Calculations on a Ge–vacancy defect pair (Ge$_\text{La}$–V$_\text{O}$) in hexagonal La$_2$O$_3$ (charge 0, spin 1/2, on the O site with 4 La at a mean 2.39 Å, about Cs symmetry, nucleus: La with 6 O at 2.32 to 2.84 Å, 3.91 Å from the atom with the most spin) with DFT-HSE06 (remark: this charge is never the stable one; the isotropic part lacks core polarization) yield a lanthanum-139 principal hyperfine constant closest to zero of 131 MHz, a principal ¹³⁹La hyperfine coupling of second-largest magnitude of 131 MHz and a largest-magnitude principal value of the ¹³⁹La hyperfine tensor of 155 MHz.